Computed values

Task: estimate the transition-state theory on r²SCAN+rVV10 result for Cu/Cu(110), single adatom (remark: this method missed its lab check on barriers).
Answer: rate per path of hopping in the second easiest direction (25 °C) 6.4e-11 s⁻¹, rate per path of hopping in the second easiest direction (100 °C) 2.4e-06 s⁻¹, rate per path of hopping in the second easiest direction (250 °C) 0.39 s⁻¹ and rate per path of hopping in the second easiest direction (400 °C) 300 s⁻¹

Task: estimate the transition-state theory on r²SCAN+rVV10 result for an isolated Ti adatom on the bare GaN(10-10) surface (remark: this method missed its lab check on barriers; the adatom is metastable, as it's lower once it enters or rearranges the surface; assumes that the spin changes freely along the path).
Answer: rate per path of hopping in the second easiest direction (25 °C) 2.9e-33 s⁻¹, rate per path of hopping in the second easiest direction (100 °C) 4.9e-24 s⁻¹, rate per path of hopping in the second easiest direction (250 °C) 1.7e-13 s⁻¹ and rate per path of hopping in the second easiest direction (400 °C) 1.1e-07 s⁻¹

Q: What does transition-state theory on RPBE with r²SCAN+rVV10's prefactor give for Au/NiSi(010) (single adatom, clean surface, Pnma setting with b shortest) (remark: the same calculation in r2SCAN+rVV10 missed its lab check on barriers; the thin slab distorts; the surface is metastable, as it has a lower form)?
A: The rate per path of hopping in the second easiest direction (25 °C) is 5.2e-06 s⁻¹, the rate per path of hopping in the second easiest direction (100 °C) is 0.018 s⁻¹, the rate per path of hopping in the second easiest direction (250 °C) is 190 s⁻¹ and the rate per path of hopping in the second easiest direction (400 °C) is 32000 s⁻¹.

Task: estimate the transition-state theory on PBEsol result for a lone Cu ad-atom on Pd(110) (remark: the same calculation in r2SCAN+rVV10 missed its lab check on barriers).
Answer: rate per path of hopping in the second easiest direction (25 °C) 1.5e-11 s⁻¹, rate per path of hopping in the second easiest direction (100 °C) 7.4e-07 s⁻¹, rate per path of hopping in the second easiest direction (250 °C) 0.17 s⁻¹ and rate per path of hopping in the second easiest direction (400 °C) 160 s⁻¹

Task: estimate the transition-state theory on PBEsol result for a lone Rh ad-atom on W(211) (remark: the same calculation in r2SCAN+rVV10 missed its lab check on barriers).
Answer: rate per path of hopping in the second easiest direction (25 °C) 1.8e-15 s⁻¹, rate per path of hopping in the second easiest direction (100 °C) 4.5e-10 s⁻¹, rate per path of hopping in the second easiest direction (250 °C) 0.00065 s⁻¹ and rate per path of hopping in the second easiest direction (400 °C) 1.7 s⁻¹

Q: What does transition-state theory on RPBE with PBEsol's prefactor give for a lone Rh ad-atom on Mo(100) (remark: the same calculation in r2SCAN+rVV10 missed its lab check on barriers)?
A: The rate per path of hopping in the second easiest direction (25 °C) is 0.032 s⁻¹, the rate per path of hopping in the second easiest direction (100 °C) is 20 s⁻¹, the rate per path of hopping in the second easiest direction (250 °C) is 29000 s⁻¹ and the rate per path of hopping in the second easiest direction (400 °C) is 1.7e+06 s⁻¹.

Task: estimate the transition-state theory on rev-vdW-DF2 result for a lone hydrogen adatom on otherwise adsorbate-free β-Mo2N(001) (remark: the same calculation in r2SCAN+rVV10 missed its lab check on barriers).
Answer: rate per path of hopping in the second easiest direction (25 °C) 7.4e+06 s⁻¹, rate per path of hopping in the second easiest direction (100 °C) 1.4e+08 s⁻¹, rate per path of hopping in the second easiest direction (250 °C) 3.9e+09 s⁻¹ and rate per path of hopping in the second easiest direction (400 °C) 2.5e+10 s⁻¹

Q: What does transition-state theory on PBEsol with r²SCAN+rVV10's prefactor give for an isolated F adatom on the bare AlN(10-10) surface (remark: the same calculation in r2SCAN+rVV10 missed its lab check on barriers)?
A: The rate per path of hopping in the second easiest direction (25 °C) is 5.3e-35 s⁻¹, the rate per path of hopping in the second easiest direction (100 °C) is 2e-25 s⁻¹, the rate per path of hopping in the second easiest direction (250 °C) is 1.7e-14 s⁻¹ and the rate per path of hopping in the second easiest direction (400 °C) is 2e-08 s⁻¹.

Q: What does transition-state theory on r²SCAN+rVV10 with rev-vdW-DF2's prefactor give for a single Ni_ad on clean W2N(001) (β-Mo2N type, tetragonal) (remark: this method missed its lab check on barriers; the adatom is metastable, as it's lower once it enters or rearranges the surface; the slab's magnetism may be an artefact; the surface is metastable, as it has a lower form)?
A: The rate per path of hopping in the second easiest direction (25 °C) is 1.3e-07 s⁻¹, the rate per path of hopping in the second easiest direction (100 °C) is 0.00094 s⁻¹, the rate per path of hopping in the second easiest direction (250 °C) is 23 s⁻¹ and the rate per path of hopping in the second easiest direction (400 °C) is 6100 s⁻¹.

Task: estimate the transition-state theory on HSE06//r²SCAN+rVV10 with r²SCAN+rVV10's prefactor result for a single Ga adatom on bare Si(100), with buckled dimers (p(2×2)) (remark: the same calculation in r2SCAN+rVV10 missed its lab check on barriers; may depend on the cell and k-mesh).
Answer: rate per path of hopping in the second easiest direction (25 °C) 32000 s⁻¹, rate per path of hopping in the second easiest direction (100 °C) 1.5e+06 s⁻¹, rate per path of hopping in the second easiest direction (250 °C) 1.2e+08 s⁻¹ and rate per path of hopping in the second easiest direction (400 °C) 1.4e+09 s⁻¹

Task: estimate the transition-state theory on RPBE with rev-vdW-DF2's prefactor result for an isolated F atom adsorbed on a bare, distorted cubic TaN(100) slab (remark: the same calculation in r2SCAN+rVV10 missed its lab check on barriers; a soft, vacancy-free slab, unlike the real crystal).
Answer: rate per path of hopping in the second easiest direction (25 °C) 1.2e-07 s⁻¹, rate per path of hopping in the second easiest direction (100 °C) 0.00098 s⁻¹, rate per path of hopping in the second easiest direction (250 °C) 30 s⁻¹ and rate per path of hopping in the second easiest direction (400 °C) 9100 s⁻¹

Q: What does transition-state theory on rev-vdW-DF2 give for a single Au adatom on bare α-quartz SiO2(0001), closed by siloxane bridges (remark: the same calculation in r2SCAN+rVV10 missed its lab check on barriers; the prefactor is assumed, and may be tenfold off; only a scale, as the barrier is under 3 kT)?
A: The rate per path of hopping in the second easiest direction (25 °C) is 1.8e+12 s⁻¹, the rate per path of hopping in the second easiest direction (100 °C) is 2.9e+12 s⁻¹, the rate per path of hopping in the second easiest direction (250 °C) is 5.4e+12 s⁻¹ and the rate per path of hopping in the second easiest direction (400 °C) is 8.1e+12 s⁻¹.